Computed values

Al2AsBi (11-20) (#160), film 8.6 angstroms in thickness
functional: HSE06
ionisation energy: 4.99 eV

Al3Ni (#11)
functional: PBEsol
DOS within ~0.2 eV of EF: 0.391 states/eV per atom